Calculations on a Ga–Mg defect pair (Ga_Si–Mg_Si) in 4H-SiC (4H polytype, q = -1, S = 1, h and k sites of the Si sublattice, near-C1 symmetry) with PBEsol on HSE06 geometries (remark: the ground state is unsure) yield a net spin on all the C atoms of 1.77 electrons, a net spin on all the Ga atoms of 0.01 electrons, a net spin on all the Mg atoms of 0.09 electrons and a net spin on all the Si atoms of 0.13 electrons.
With r2SCAN on HSE06 geometries, we obtain for a C–Ta defect pair (C_O–Ta_Hf) in baddeleyite-type HfO2 (net charge +2, electron spin 1/2, host O site with 3 bonds to Hf averaging 2.08 Å, symmetry close to C1) a net spin on all the C atoms of 0.68 electrons, a net spin on all the Hf atoms of 0.03 electrons, a net spin on all the O atoms of 0.25 electrons and a net spin on all the Ta atoms of 0.05 electrons.
With PBEsol on HSE06 geometries, we obtain for a Tc substitutional (Tc_C) in diamond (C) (q = 0, S = 1/2, near-D2d symmetry) a net spin on all the C atoms of 0.28 electrons and a net spin on all the Tc atoms of 0.72 electrons.